Calculated properties

r2SCAN shifted to the HSE06 gap gives Sr3CrN4 [Pnma] a n∞ of 2.46, an optical dielectric constant of 6.07, a refractive index at a wavelength of 589 nm of 2.65, a long-wavelength Δn of 0.052, a double refraction for 589 nm light of 0.071 and a photon energy at which the direct absorption coefficient reaches 1 μm⁻¹ of 2.91 eV.
DFT (r2SCAN) gives Hf2GaAl [P21/m] an average volume of hafnium atoms by Bader partitioning of 17.1 Å³, an average volume of gallium atoms by Bader partitioning of 22.9 Å³ and an average volume of aluminum atoms by Bader partitioning of 16.8 Å³.
r2SCAN+U+rVV10 shifted to the HSE06 gap gives FeCuBr₃Cl [P1, No. 1] a n∞ of 2.23, an optical dielectric constant of 4.95, a refractive index at a wavelength of 589 nm of 3.30, a long-wavelength Δn of 0.165, a double refraction for 589 nm light of 0.722 and a photon energy at which the direct absorption coefficient reaches 1 μm⁻¹ of 2.11 eV.
r2SCAN+rVV10 predicts that Tl₅Po₂Cl [I4/mcm, No. 140] has a barycentre of the filled part of the Cl 3p band referenced to the valence band edge Ev of -3.30 eV.